{"compound": "In15Ba24SbP32", "space_group": "#1", "method": "HSEsol", "calculated electronic band gap [eV]": 1.44}
{"compound": "AlSm3O6", "space_group": "#148", "method": "r2SCAN+rVV10", "crystallographic density Dx [g/cm^3]": 6.88, "decomposition energy (negative if stable) [meV/atom]": 109}
{"compound": "TmNdO2Te", "space_group": "#107", "method": "r2SCAN meta-GGA", "shear modulus G [GPa]": 32, "Young's modulus (Y) [GPa]": 86}
{"compound": "NbBiNa2O6", "space_group": "#14", "method": "r2SCAN meta-GGA", "net magnetic moment μ [Bohr magnetons per atom]": 0.00}
{"compound": "Ti2Ru8AlSi5", "space_group": "P4/mmm", "method": "r2SCAN meta-GGA", "calculated electronic band gap [eV]": 0.00}
{"compound": "In3Ir2", "space_group": "#164", "method": "r2SCAN+rVV10", "crystallographic density Dx [g/cm^3]": 12.61, "decomposition energy (negative if stable) [meV/atom]": 19, "crystal binding energy relative to isolated atoms [eV per atom]": 4.84, "density of states at the Fermi energy [per eV per atom]": 0.60}
{"compound": "monoclinic BiSrO3", "method": "r2SCAN meta-GGA", "crystallographic density Dx [g/cm^3]": 7.39, "decomposition energy (negative if stable) [meV/atom]": -3, "crystal binding energy relative to isolated atoms [eV per atom]": 4.52}
{"compound": "AlRe4Ta3(100)", "space_group": "#139", "method": "r2SCAN meta-GGA", "surface energy [J/m²]": 3.09}
{"compound": "CoMn3As4", "space_group": "#164", "method": "r2SCAN meta-GGA", "E_f [eV per atom]": -0.39}
{"compound": "V2GaAgO7", "space_group": "#5", "method": "HSE06 hybrid DFT", "calculated electronic band gap [eV]": 3.28}
{"compound": "Zr2C", "space_group": "P-3m1", "method": "r2SCAN+rVV10", "E_f [eV per atom]": -0.71}
{"compound": "ScMg2SbN4", "space_group": "#15", "method": "r2SCAN+rVV10", "calculated electronic band gap [eV]": 2.60}
{"compound": "ReMoMnSr2TlO12", "space_group": "#15", "method": "r2SCAN meta-GGA", "crystallographic density Dx [g/cm^3]": 5.45, "decomposition energy (negative if stable) [meV/atom]": 63, "crystal binding energy relative to isolated atoms [eV per atom]": 5.29}
{"compound": "MgPb2CaO6", "space_group": "#148", "method": "HSE06 hybrid DFT", "calculated electronic band gap [eV]": 2.59}
{"compound": "VNiO3", "space_group": "#63", "method": "r2SCAN meta-GGA", "average surface energy of the equilibrium crystal shape [J/m²]": 0.81, "largest {hkl} Wulff area fraction [%]": 39, "Wulff shape flatness": 1.09, "elongation of the equilibrium crystal shape": 1.24, "Wulff crystal sphericity": 0.92, "E_f of a 5 nm nanoparticle [eV per atom]": -1.913}
{"compound": "Tl3VO4", "space_group": "P63", "system": "(12-30) surface", "method": "r2SCAN+rVV10", "surface energy [J/m²]": 0.29}
{"compound": "TaO2F", "space_group": "P4/mbm", "method": "HSE06 hybrid DFT", "calculated electronic band gap [eV]": 4.50, "measured": "TaO2F (Pm-3m): optical gap 4.1 eV (powder, diffuse reflectance)"}
{"compound": "NaPaO3", "space_group": "R-3", "method": "r2SCAN meta-GGA", "hole polaron level depth (ε_pol − E_VBM) [eV]": 1.25, "STH binding energy [eV]": 0.48}
{"compound": "HfGeO4 (hafnium germanate)", "space_group": "#109", "method": "r2SCAN meta-GGA", "total (electronic + ionic) dielectric constant": 35.4}
{"compound": "Pt9Sc8Ca2", "space_group": "#166", "method": "r2SCAN meta-GGA", "shear modulus G [GPa]": 41, "Young's modulus (Y) [GPa]": 109}
{"compound": "Co7Te3O20", "space_group": "P2/m", "method": "r2SCAN+U", "maximum local moment m_max [Bohr magnetons]": 0.30, "magnetisation μ0M [T]": 0.04, "absolute spin polarisation at the Fermi level [%]": 100, "lowest energy among non-FM spin configurations, referenced to FM [meV per magnetic atom]": 304}
{"compound": "GaZn8Mg3Te12", "space_group": "#1", "method": "HSEsol", "calculated electronic band gap [eV]": 1.32}
{"compound": "HgF2·H2O", "space_group": "#2", "method": "r2SCAN+rVV10", "shear modulus G [GPa]": 16, "Young's modulus (Y) [GPa]": 42}
{"compound": "Li8Ca5MgSi4N12", "space_group": "C2/m", "method": "r2SCAN meta-GGA", "net magnetic moment μ [Bohr magnetons per atom]": 0.00}
{"compound": "B3ON2F", "space_group": "#1", "method": "r2SCAN+rVV10", "crystallographic density Dx [g/cm^3]": 2.31, "crystal binding energy relative to isolated atoms [eV per atom]": 6.58}
{"compound": "GaSbO4", "space_group": "I41md", "method": "r2SCAN meta-GGA", "high-frequency dielectric constant ε∞ (r2SCAN)": 4.08}
{"compound": "Zn4Co3(001)", "space_group": "#139", "system": "slab: large", "method": "r2SCAN meta-GGA", "C adsorption energy (r2SCAN) [eV]": 2.44, "O adsorption energy (r2SCAN) [eV]": -0.52, "E_ads(C) − E_ads(O) (r2SCAN) [eV]": 2.97}
{"compound": "AlBi3O6", "space_group": "#1", "method": "r2SCANh", "V/N [Å^3/atom]": 15.8}
{"compound": "TcSr2LiO6", "space_group": "#87", "system": "pair: Li Sr", "method": "a learned potential", "minimum MLIP antisite pair formation energy (cells relaxed with the MLIP, not with DFT) [eV]": 3.52, "machine-learned potential energy difference, lowest competing ordering minus the given structure, in cells relaxed by that potential and not by DFT (smallest cells, or any size if clearly below that structure) [meV/atom]": 80}
{"compound": "Os2YB2(111)", "space_group": "#70", "method": "BEEF-vdW, on RPBE's structures", "energy of adsorption Ead of nitrogen at the BEEF-vdW level [eV]": -1.07}
{"compound": "beta-copper pyrovanadate", "space_group": "#15", "method": "r2SCAN+U+rVV10", "shear modulus G [GPa]": 29, "Young's modulus (Y) [GPa]": 77}
{"compound": "GaZnAsTe", "space_group": "#164", "method": "r2SCAN+rVV10", "E_f [eV per atom]": -0.25}